Computed values

HfF4 surface with (-111) orientation, reaction Hf(OCH3)3* + F* + Si(CH3)3(OCH3)(g) → Hf(OCH3)4* + SiF(CH3)3(g) at a top Hf atom (originally bonded to 6 F), 1.78 nm² slab cell / rev-vdW-DF2//r2SCAN+rVV10 (remark: not checked against measurements; a state may be metastable) / energy of reaction for ligand uptake -0.06 eV
fluorinated α-Al2O3(0001), with 10.2 F per nm², reaction Al* + F* + H(Me2amd)(g) → Al(Me2amd)* + HF(g) (Me2amd = N,N'-dimethylacetamidinate) at a top Al atom (originally bonded to 3 F and 3 O), in a rebuilt form of the surface, 1.37 nm² cell / rev-vdW-DF2//r2SCAN+rVV10 (remark: not checked against measurements; the surface has many rebuilt forms, and lower ones may exist) / energy of reaction for ligand uptake -1.39 eV
ZnF2(110) with a single ZnF2 unit added, reaction Zn* + TMEDA(g) → Zn(TMEDA)* (TMEDA = tetramethylethylenediamine) at the added Zn atom (originally bonded to 5 F), 1.65 nm² slab cell / r2SCAN+rVV10 (remark: not checked against measurements) / energy of reaction for ligand uptake -2.57 eV
CdF2 surface with (111) orientation, reaction CdBr* + F* + SiBr4(g) → CdBr2* + SiFBr3(g) at a top Cd atom (originally bonded to 7 F), 1.50 nm² slab cell / HSE06-D3(BJ)//r2SCAN+rVV10 (remark: not checked against measurements) / energy of reaction for ligand uptake -1.55 eV
fluorinated (110) face of rutile-phase SnO2 carrying 9.3 fluorine atoms per square nanometer, reaction Sn(dmae)2* + F* + Hdmae(g) → Sn(dmae)3* + HF(g) (dmae = 2-dimethylaminoethoxide) at a top Sn atom (originally bonded to 5 O and 1 F), 1.29 nm² slab cell / r2SCAN+rVV10 (remark: not checked against measurements; a ligand is more a radical than an anion; a state may be metastable; crowded by its periodic images; its electronic state is in doubt; sensitive to the slab's thickness) / energy of reaction for ligand uptake -0.13 eV
glassy GaF3, reaction Ga(HCOO)* + F* + HCOOH(g) → Ga(HCOO)2* + HF(g) at a top Ga atom (originally bonded to 5 F), 1.39 nm² slab cell / RPBE//r2SCAN+rVV10 (remark: not checked against measurements; one site of one small amorphous model) / energy of reaction for ligand uptake 0.00 eV
bare anatase TiO2 (101) slab, reaction Ti(dmae)* + Hdmae(g) → Ti(dmae)2* + H* (on O) (dmae = 2-dimethylaminoethoxide) at a top Ti atom (originally bonded to 5 O), 1.55 nm² slab cell / r2SCAN+rVV10 (remark: not checked against measurements; crowded by its periodic images) / energy of reaction for ligand uptake -1.52 eV
α-AlF3(01-12) with one extra AlF3 formula unit, reaction Al* + F* + iPrOH(g) → Al(OiPr)* + HF(g) at the added Al atom (originally bonded to 5 F), 1.92 nm² slab cell / HSE06-D3(BJ)//r2SCAN+rVV10 (remark: not checked against measurements) / energy of reaction for ligand uptake -0.17 eV
(0001) surface of GaN with an F : top-Ga ratio of 3 : 4, reaction Ga(OCH3)* + F* + CH3OH(g) → Ga(OCH3)2* + HF(g) at a top Ga atom (originally bonded to 3 N and 3 F), 1.40 nm² slab cell / HSE06-D3(BJ)//r2SCAN+rVV10 (remark: not checked against measurements; the polar slab has an unscreened field) / energy of reaction for ligand uptake -0.23 eV
fluorinated (-111) facet of m-HfO2 carrying 18.3 F per square nanometre, reaction Hf(C2H5)3* + F* + Zn(C2H5)2(g) → Hf(C2H5)4* + ZnF(C2H5)(g) at a top Hf atom (originally bonded to 6 F; already out on the surface, 6.3 Å from its lattice site), rebuilt surface geometry, in-plane cell area 1.31 nm² / r2SCAN+rVV10 (remark: not checked against measurements; includes a rearrangement of the surface; the surface has many rebuilt forms, and lower ones may exist; the surface is metastable, as it has a lower form) / energy of reaction for ligand uptake 1.93 eV
CuCl surface with (110) orientation, reaction Cu* + dmpe(g) → Cu(dmpe)* (dmpe = 1,2-bis(dimethylphosphino)ethane) at a top Cu atom (originally bonded to 3 Cl), 1.60 nm² slab cell / rev-vdW-DF2//r2SCAN+rVV10 (remark: not checked against measurements; the whole slab distorted, so it may not be the real surface) / energy of reaction for ligand uptake -2.30 eV